According to r2SCAN, an O atom (bonded to 1 Ga and 3 Zn; 3.79 Å from the defect) at interstitial H (charge -1; as a hydroxyl; nearest metals Ga at 2.4 Å, Zn at 2.6 Å, In at 2.7 Å, In at 2.7 Å and Zn at 3.0 Å) in a-In–Ga–Zn–O with cation ratio In:Ga:Zn = 1:3:6 (remark: such values missed their lab check; a learned potential made the glass; metals trap two of the electrons, and in HSE06 such forms are almost never as stable as charge +1) has a NQCC C_Q for ¹⁷O of -2.65 MHz and an asymmetry parameter η of the electric field gradient tensor of 0.36. At the RPBE//rev-vdW-DF2 level, CH3N* dissociation into CH3* and N* on the Si-terminated C49-TiSi2(021) surface (a < c < b) shows an activation energy (Ea) relative to the adsorbed reactant state of 1.76 eV. According to LDA on PBEsol geometries, amorphous-phase Ni2Al3 (generated by melt quenching) (remark: a learned potential made the glass) has a Fermi-level density of states of 0.33 states/(eV atom) and an energy above the P-3m1 crystal of 0.200 eV/atom. At the optB88-vdW//rev-vdW-DF2 level, CH3C(C)CH2* ⟶ CH3C(C)CH* + H* at the Al-terminated (110) facet of γ-phase TiAl (remark: the same calculation in rev-vdW-DF2 missed its lab check) shows an activation energy (Ea) relative to the adsorbed reactant state of 0.70 eV. According to ωB97M-V//ωB97X-D3(BJ), the gas-phase dissociative ionization e⁻ + NbMe2 → NbMe + CH3⁺ + 2 e⁻ (remark: not checked against measurements) has a thermochemical threshold at 0 K of 12.55 eV. At the PBEsol ΔSCF on r2SCAN+rVV10 geometries level, a C atom (in C6H15InN; bonded to 3 H and In) of reacted (3-dimethylaminopropyl)dimethylindium (split into C6H15InN (on Cu) and CH3 (on Cu)) on uncovered (111) face of copper (adsorbed at an areal density of 1.14/nm²) (remark: not checked against measurements; other products may be lower) shows a core-level C 1s binding-energy shift (relative to C bonded to 3 H and In in gaseous InMe2(dmp), after adding the adsorbate-free surface's work function) of -0.46 eV. At the ωB97M-V/SMD//B3LYP-D4 with 12 explicit outer waters level, the aqueous equilibrium [In(H2O)6]³⁺ + C3H10N2 ⇌ [In(C3H11N2)(OH)(H2O)4]³⁺ + H2O (ligand, in any protonation state: 1,3-diaminopropane) (remark: this method missed its lab check; the method's mean absolute error on like measurements is 1.8 log units) shows a base-10 logarithm of the binding constant K at 25 °C of 12.2 and a standard reaction Gibbs energy at 25 °C of -69.7 kJ mol⁻¹. According to PBE0-D3(BJ)//ωB97X-D3(BJ), the gas-phase ion-pair formation e⁻ + CrO2H(OiPr) → Cr(O)H(OiPr)⁺ + O⁻ + e⁻ (remark: not checked against measurements; the double hybrid and the other functionals disagree) has a thermochemical threshold at 0 K of 11.89 eV.